We ran HSE06 on r2SCAN geometries on an O atom (bonded to 1 In and 2 Zn; 3.59 Å from the defect) at an O vacancy holding one H (charge +1; as H on metal; the missing O was bonded to 1 In, 1 Ga and 2 Zn; nearest metals Zn at 1.8 Å, In at 2.2 Å, Zn at 2.3 Å, Zn at 3.0 Å and Ga at 3.1 Å) in a-InGaZnO₄ obtained at a quenching rate of 3 K ps⁻¹ (remark: such values missed their lab check; a learned potential made the glass) and found that its C_Q(¹⁷O) is 3.51 MHz.